Calculated properties

| crystal | system | functional | remark | log10 of the forward rate constant in s⁻¹ (200 °C) | log10 of the forward rate constant in s⁻¹ (300 °C) | log10 of the forward rate constant in s⁻¹ (400 °C) |
|---|---|---|---|---|---|---|
| Si₂H₆* scission to SiH₃SiH₂* + H* over Ni-terminated δ-phase Ni₂Si (100) (lattice axes b < a < c) carrying 2.9 preadsorbed CH₂CHCH₂ per nm² | A = 1.05 nm² | harmonic transition-state theory on rev-vdW-DF2 | this method missed its lab check on clean surfaces' barriers; the layer rearranges into a higher form than its reference, and a lower one may exist; it may split as it lands | 12.8 | 12.8 | 12.9 |